r²SCAN on PBEsol geometries gives randomly distributed Si_Co substitutional defects in cubic CoSi (cobalt silicide) (space group P2_13, #198) (c = 3.1/100 per lattice site, or 6% relative to Co sites only) an approximate relative contribution of cobalt to the PDOS at EF of 91 % and an approximate relative contribution of silicon to the PDOS at EF of 9 %.